Simulation summary

Formula; Symmetry; System; Method; Remark; Result
C54 TiSi₂; -; (001)-oriented surface, 10.6 Å thick layer; DFT (LDA); doubtful: it includes the strain energy of another functional's geometry; surface energy 2.27 J/m²
TaSi2; -; (0001) film, about 9 Å thick, with Mo for the outermost Ta; PW91; -; density of states within about 0.2 eV of the Fermi level 0.630 states/eV per atom
ordered Sn₀.₂₅Si₀.₇₅C; No. 160; -; HSEsol; -; computed band gap 1.29 eV
Ga₂AlIn₃P₃As₃; No. 8; -; PET-OMAD-S (machine-learned potential); -; bulk modulus 64 GPa